Simulation summary

- Zr3Ni4Sn3 (P3m1): r2SCAN total magnetic moment per atom 0.0 μB/atom
- Rb3BS3 (P21/c): HSE06 calculated E_gap 3.7 eV
- (331) Heusler YPd2In surface: PBE surface formation energy 1.1 J m⁻²
- CeZrNi2 (Pmmn): r2SCAN (remark: the magnetic order is undecided) maximum atomic magnetic moment μ_max 0.56 μB, μ_0M_s 0.11 T, abs(P(EF)) 26 %, E(lowest non-FM order) − E(FM) 0.0 meV per magnetic atom